DFT results

At the transition-state theory on HSE06-D3(BJ)//r2SCAN+rVV10 level, the reaction O-H* + Si3H8 → O-SiH(SiH3)2* + H2 on a-HfO2 (6.7 OH/nm²) (1.19 nm² periodic slab, gas held at 10 Pa) (remark: not checked against measurements; one patch of a glass that a learned potential made) shows a log10 of the rate constant of desorption of the gaseous product in s⁻¹ (250 °C) of 13.0.